DFT results

oxygen vacancy with an added nitrogen atom near the interface of Al<sub>2</sub>O<sub>3</sub> deposited on cation-terminated In<sub>0.5</sub>Ga<sub>0.5</sub>As(001), 0.1 Å into In<sub>0.5</sub>Ga<sub>0.5</sub>As from interface 1 (cation-terminated top (001) face of In<sub>0.5</sub>Ga<sub>0.5</sub>As, in contact with Al<sub>2</sub>O<sub>3</sub>) by HISS (remark: one site in one model; shallow levels aren't counted; includes a wider rearrangement of the stack) -> stable charge with the Fermi level at the VBM of In0.5Ga0.5As 1 e, stable charge with the Fermi level at the CBM of In0.5Ga0.5As -1 e